Calculated properties

Q: What does HSE give for Cu₄AlInS₆ (copper aluminum indium sulfide) (No. 8) (-1% uniaxial strain along [001])?
A: The theoretical E_gap is 0.0 eV.

Task: estimate the HSE result for Ba₃Ag₂P₄ (barium silver phosphide) (No. 12).
Answer: theoretical E_gap 0.0 eV

Task: estimate the BEEF-vdW result for CuCo₄ intermetallic (No. 87).
Answer: theoretical E_gap 0.0 eV

Q: What does PBEsol+DMFT give for TiVAs (P-62m) (on the lattice of TiCrAs)?
A: The theoretical E_gap is 0.0 eV.